Computed values

| Compound | Symmetry | System | Theory | Remark | Result |
|---|---|---|---|---|---|
| Mo6SnS8 | R-3 | +0.8% biaxial strain in the (10-10) plane | GFN1-xTB (tight binding) | - | density of states N(E) averaged over approximately E_F ± 0.4 eV 0.602 states/eV per atom; E_strained − E_unstrained 1.181 meV/atom; mean biaxial stress (tension positive) 1.299 GPa |
| InGa3AlP5 | R3m | - | GFN1-xTB (tight binding) | - | G_VRH 36.26 GPa; E_VRH 92.89 GPa; elastic stiffness constant C11 123.6 GPa; elastic stiffness constant C12 45.75 GPa; elastic stiffness constant C13 39.89 GPa; elastic stiffness constant C33 138.6 GPa |
| ordered Cd₀.₈Zn₀.₂Te | Cm | biaxially strained by -0.5% in the (001) plane | MACE-MPA-0 (machine-learned potential) | - | E_strained − E_unstrained 0.252 meV/atom; mean biaxial stress (tension positive) -0.230 GPa |
| Al₄CaSi₄Sr | P2/m | -3% biaxial (001) strain at constant perpendicular cell length | MACE-MPA-0 (machine-learned potential) | - | E_strained − E_unstrained 19.72 meV/atom; mean biaxial stress (tension positive) -5.167 GPa |
| Fe4Co3 | R3 | - | DFT (PBE) | - | formation energy per atom 0.07 eV/atom |
| SbTe₄Y | P6̄m2 | at a pressure of 1.5 GPa | DFT (PBE) | - | volume change -4.697 % |
| MnMo | R3̄m | - | LAK | not the ground state | calculated electronic band gap 0.00 eV |
| AuCuHgI4 | P222 | on the lattice of AgCuHgI4 | mBJ | - | calculated electronic band gap 0.81 eV |